{"compound": "hexagonal lanthanum oxide", "space_group": "P-3m1", "system": "substitutional N on the O site, total magnetic moment 0 μB for q = +1 and 1 μB for q = 0, metastable configuration at q = 0", "method": "DFT-r2SCAN", "remark": "one charge is never the lowest (negative U); such energies were too low in their lab check", "vertical defect-to-conduction-band transition energy, initial charge 0 [eV]": 1.65}
{"compound": "copper", "space_group": "Fm-3m", "system": "cleavage along a (100) plane doped with Mn at Cu sites, 3.92 Mn atoms/nm² (1 per 4 primitive surface cells), charge-neutral supercell, cleaved between atomic layers 1.79 Å apart", "method": "r²SCAN+rVV10 on r²SCAN geometries", "remark": "the same calculation in r2SCAN missed its lab check", "segregation energy per Mn atom from the bulk to the relaxed fracture surface (negative for an embrittler) [eV]": -0.17, "change in relaxed work of separation ΔW_sep/W_sep,0 relative to the pure crystal [%]": -2.6}
{"compound": "HfO2/SiO2 on Si(110)", "system": "O atom (bonded to 4 Hf at 2.03 to 2.77 Å; 2.6 Å from the defect's centre; 1.1 Å into the amorphous HfO2 from the SiO2/HfO2 interface nearest the channel's upper face) at an O vacancy (charge 0; 1.5 Å into the amorphous HfO2 from the SiO2/HfO2 interface nearest the channel's upper face) in a stack", "method": "PBEsol ΔSCF on HSE06 geometries", "remark": "atoms' shifts narrowly missed their lab check; one small model of the interface", "O 1s CLS vs. the same atom with the defect absent [eV]": 0.10, "initial-state O 1s binding energy shift relative to the same atom in the defect-free structure [eV]": 0.23, "final-state contribution to the O 1s core-level shift relative to the same atom without the defect [eV]": -0.13}
{"compound": "h-BN", "space_group": "P63/mmc", "system": "Al on B's site next to B on N's site, at the measured lattice, charge -1, spin 1/2, about Cs symmetry, nucleus: Al with 3 N at 1.77 to 2.05 Å and 1 B at 1.91 Å, part of the defect, 1.91 Å from the atom with the most spin", "method": "r²SCAN on HSE06 geometries", "remark": "the isotropic part lacks core polarization", "isotropic hyperfine parameter a for ²⁷Al [MHz]": 272, "b(²⁷Al) = (A∥ − A_iso)/2 [MHz]": 23.5}
{"compound": "bare WC(0001), ending in W", "system": "ordered monolayer of the carboxylic acid C13H26O2 (R-COOH → RCOO* + ½ H2, R = dodecyl), 4.55 molecules per nm², 1 per cell", "method": "optB88-vdW on rev-vdW-DF2 geometries", "remark": "not checked against measurements; a carboxylate has bent over, and binds through its carbon too", "ΔE_rxn per molecule (vs uncoated surface + gas, negative if favourable) [eV]": -3.37}
{"compound": "Pt(CH3)3Cp adsorbed on Si-terminated PtSi(011) (axes b < a < c) precovered with 5.7 Cl per nm²", "system": "A = 1.58 nm²", "method": "r²SCAN+rVV10//rev-vdW-DF2", "remark": "the same calculation in rev-vdW-DF2 missed its lab check on clean surfaces", "formation energy (against Pt(CH3)3Cp(g)) [eV]": -0.49}
{"compound": "hafnium oxide", "space_group": "Pca21", "system": "complex of substitutional C on the O site and substitutional Ta on the Hf site, charge 0, spin 1/2, on the O site with 3 Hf at a mean 2.10 Å, about C1 symmetry, nucleus: O with 3 Hf at 2.14 to 2.24 Å and 1 Ta at 2.21 Å, 2.74 Å from the atom with the most spin", "method": "r²SCAN on HSE06 geometries", "remark": "this charge is never the stable one; the electron may be partly the host's own", "¹⁷O quadrupole coupling constant [MHz]": -2.18, "spin density integrated over the atom's Voronoi cell [electrons]": 0.043}
{"compound": "reaction Al(CH3)2Cl* → Al(CH3)Cl* + CH3* on Al/Sc-terminated Al3Sc(111) precovered with 2.5 acac per nm²", "system": "2.03 nm² cell, acac: acetylacetonate", "method": "rev-vdW-DF2", "remark": "the barrier may be too high, as the path starts above the reactants' lowest state", "TS Al···C distance (bond cleavage) [Å]": 2.45, "magnitude of the TS imaginary frequency with the slab atoms held fixed [cm⁻¹]": 140, "net adsorbate charge at the transition state from Bader analysis [e]": -1.17, "E_ZPE(TS) − E_ZPE(IS) [eV]": -0.04}
{"compound": "nickel disilicide", "space_group": "Fm-3m", "system": "vacancy-mediated Ca diffusion, substituting for Si, as a complex with a vacant Si site", "method": "DFT-r2SCAN", "remark": "this method missed its lab check", "extrinsic diffusion activation energy (fixed vacancy concentration) [eV]": 0.77}
{"compound": "(0001)-oriented β-Si3N4 with 6.0 NH2 and 6.0 NH surface species per nm²", "system": "band of the Si-N stretch of NH2 bonded to Si (mixed with the motion of the slab's own bonds; 5 modes per cell) at the reacting site before the step Ru(dmbd)(CO)3 → Ru(dmbd)(CO)2* + CO (dmbd = 2,3-dimethylbutadiene), simulation cell of 1.5 nm²", "method": "rev-vdW-DF2", "remark": "such values missed their lab check in r2SCAN+rVV10", "ω_harm (intensity-weighted mean) [cm⁻¹]": 809}
{"compound": "HZO", "space_group": "Pc", "system": "complex of substitutional C on the O site and substitutional Ga on the Hf site, polar orthorhombic phase, Hf and Zr in alternate (001) planes, charge 0, spin 1/2, on the O site with 2 Hf and 1 Zr at a mean 2.11 Å, about C1 symmetry, nucleus: Ga with 3 O at 1.83 to 1.97 Å and 1 C at 1.90 Å, part of the defect, 1.9 Å from the atom with the most spin", "method": "DD-PBE0 on HSE06 geometries", "remark": "this charge is never the stable one; the isotropic part lacks core polarization", "isotropic hyperfine parameter a(⁶⁹Ga) [MHz]": -221, "⁶⁹Ga anisotropic hyperfine parameter b (A∥ = a + 2b) [MHz]": 7.60}
{"compound": "platinum dialuminide", "space_group": "Fm-3m", "system": "P_i diffusion, in its equilibrium configuration P kicks out a host Pt atom and occupies its site", "method": "r²SCAN+rVV10 + harmonic transition-state theory on rescaled r²SCAN geometries and vibrations", "remark": "not checked against measurements; the lowest interstitial has a host atom off its site, which may take a high barrier to reach; in the undisturbed crystal it would dissolve less, bind to vacancies much more strongly and perhaps move faster; reaching this path from the most stable site may cost more", "log10 of the diffusion coefficient in m²/s at 100 °C": -37.9, "log10 of the diffusion coefficient in m²/s at 400 °C": -23.9, "log10 of the diffusion coefficient in m²/s at 800 °C": -17.4, "activation energy for diffusion from the Arrhenius slope at 400 °C [eV]": 2.32, "log10 of the diffusion pre-exponential factor D0 (m²/s) at 400 °C": -6.5}